{"formula": "a-SiO2 (4.1 OH/nm²)", "case": "reaction [C2H3O2]* + HfI4 → I* + [C2H3O2]HfI3 at a full inhibitor layer of acetic acid (bound by AcOH + OH* → C2H3O2* + H2O; 3.4 per nm²), less one molecule per cell,, 1.45 nm² cell", "xc": "r2SCAN+rVV10", "remark": "not checked against measurements; one patch of a glass that a learned potential made; the slab has a lower form", "transition-state energy referenced to the reactants at infinite separation [eV]": 0.34, "energy barrier with respect to the adsorbed state [eV]": 1.73, "ΔE_r for non-interacting reactants going to non-interacting products [eV]": 0.27}
{"formula": "hexagonal CaZnPb", "sg": "P63/mmc", "case": "r2SCAN structure", "xc": "HSE06 + Boltzmann transport with a constant mean free path", "remark": "the same calculation in r2SCAN missed its lab check; the mean Hall coefficient's sign depends on the scattering that is assumed; so anisotropic that a polycrystal's value can lie far from the mean", "weak-field ordinary Hall coefficient at 295 K with the magnetic field along the a axis [×10⁻¹⁰ m³/C]": -84.2, "R_H (ordinary, B → 0, B ∥ c, T = 295 K, negative if electron-like) [×10⁻¹⁰ m³/C]": -4.26, "ordinary R_H at 295 K (low-field limit, directional average, negative if electron-like) [×10⁻¹⁰ m³/C]": -57.5}
{"formula": "bare (111)-oriented copper surface", "case": "Cl atom (bonded to Mo, and to 2 Cu of the surface) of intact adsorbed MoO2Cl2, coverage 1.14 per nm²", "xc": "RPBE ΔSCF on r2SCAN+rVV10 geometries", "remark": "its lab check passed, but had no case like this; partly dissociated, with a bond stretched by over 18%; at best metastable, as a reacted form is lower", "Cl 2p3/2 binding energy (referenced to the Fermi level, calibrated to one measured line) [eV]": 198.23}
{"formula": "bare amorphous Al2O3", "case": "ligand transfer O* + SO2Cl2 → O-SO2Cl* + Cl*, which hands Cl to a top Al atom (originally bonded to 3 O), 1.11 nm² cell", "xc": "ωB97M-V//r2SCAN+rVV10", "remark": "not checked against measurements; a higher saddle may lie on the way; one patch of a glass that a learned potential made", "reaction barrier with respect to the adsorbed reactant [eV]": 0.82, "energy of the TS referenced to the separated reactants [eV]": -0.14, "activation barrier in the reverse direction [eV]": 2.72, "overall energy barrier (largest energy rise from any state to any later state) [eV]": 0.82}
{"formula": "T-phase (P4mm) PbZr0.5Ti0.5O3 (001) layer between two grounded Ag (001) contacts", "case": "17 cation planes thick, ending in (Zr,Ti)O2, ordered alloy, fcc Ag strained to fit the film, abrupt single-domain model", "xc": "r2SCAN+rVV10", "remark": "this method missed its lab check; sensitive to the k-mesh; a band edge is near the Fermi level in r2SCAN+rVV10, so carriers may spill into the film; includes any change in the interface's bonding", "change in electron Schottky barrier height on polarization reversal (P away from minus toward the electrode) [eV]": 1.59, "electron barrier for polarization away from the electrode minus that for polarization toward it, with the difference scaled to a thick film [eV]": 1.91, "effective charge-screening length l_eff [Å]": 0.100}
{"formula": "Gd in place of Hf at the 180° domain wall on (010) in polar orthorhombic (Pca21) Hf0.5Zr0.5O2", "case": "with the tetragonal pattern kept and the polar layers in register, cations ordered in planes that alternate along c, charge -1, defect at (0, 0, 0) of the non-polar parent's cell, one defect per 53 Å² of wall", "xc": "HSE06 on r2SCAN+rVV10 geometries", "remark": "not checked against measurements; uncorrected for its images' field, which can attract the wall", "absolute difference in defect energy between the two domains [eV]": 0.001}
{"formula": "gaseous WCl2Br2", "case": "name: dibromodichlorotungsten", "xc": "ωB97X-D3(BJ)", "ZPVE [eV]": 0.111, "ω_min (harmonic) [cm⁻¹]": 57, "maximum harmonic vibrational wavenumber [cm⁻¹]": 423}
{"formula": "indium zinc oxide (amorphous, 5 In per 1 Zn)", "case": "In atom (bonded to 4 O; 3.40 Å from the defect) at an O vacancy holding two H (charge 0; as two H on metals; the missing O was bonded to 4 In and 1 Zn; nearest metals Zn at 1.7 Å, In at 2.4 Å, In at 2.6 Å, In at 2.7 Å and In at 2.7 Å)", "xc": "HSE06 on r2SCAN geometries", "remark": "such values missed their lab check, which had only other elements; a learned potential made the glass", "C_Q (e²qQ/h) of ¹¹⁵In [MHz]": 337}
{"formula": "otherwise chlorine-terminated Si(001)-2×1 surface", "case": "reaction SiH3CH3(g) → SiH3* + CH3* (dissociative adsorption) at the two atoms of one dimer (bare Si and bare Si), 2.36 nm² cell", "xc": "transition-state theory on HSE06-D3(BJ)//r2SCAN+rVV10 with a ωB97M-V cluster correction", "remark": "r2SCAN+rVV10 missed its lab check on barriers; a higher saddle may lie on the way", "common logarithm of the rate coefficient in s⁻¹ for reaction from the adsorbed state at T = 800 °C": 5.9, "common logarithm of the rate coefficient in s⁻¹ for reaction from the adsorbed state at T = 1000 °C": 6.8}
{"formula": "amorphous In-Ga-Zn-O (In:Ga:Zn = 1:3:6)", "case": "Ga atom (bonded to 4 O at 1.84 to 1.89 Å), defect-free, quenched sample 4", "xc": "r2SCAN meta-GGA", "remark": "such values missed their lab check; a learned potential made the glass", "⁷¹Ga quadrupole coupling C_Q (eQV_zz/h) [MHz]": -7.8, "asymmetry parameter η of the electric field gradient tensor": 0.80}
{"formula": "amorphous InGaZnO4 with 6.9 OH per nm²", "case": "C atom (bonded to 2 H, C and Ga; one of 3 alike) of intact adsorbed GaEt3, coverage 0.86 per nm²", "xc": "r2SCAN+rVV10", "remark": "one small patch, and a learned potential made the glass; the surface is metastable, as it has a lower form", "smallest bonded C–H distance [Å]": 1.09, "maximum C–H bond length [Å]": 1.10, "C–C bond length [Å]": 1.53, "bonded C–Ga distance [Å]": 1.99, "z coordinate relative to the highest non-hydrogen atom of the slab without adsorbate [Å]": 1.6}
{"formula": "monolayer MoS2 supported by a polar CuGaP2Se6 monolayer", "case": "2×2 on 1×1 cells, the polar layer strained to fit, the polar layer's dipole towards MoS2, which lies on its side with the Cu", "xc": "r2SCAN+rVV10", "remark": "not checked against measurements", "valence band maximum relative to the vacuum above (at Γ in the supercell's folded zone) [eV]": -5.774, "layer 1 character of the valence-band maximum (bottom layer = 1) [%]": 99, "layer 2 character of the valence-band maximum (bottom layer = 1) [%]": 1, "lowest conduction band energy (at Γ of the folded supercell zone) minus the top vacuum energy [eV]": -4.461, "wavefunction weight on layer 1 from the bottom at the conduction band edge E_c [%]": 96, "wavefunction weight on layer 2 from the bottom at the conduction band edge E_c [%]": 4}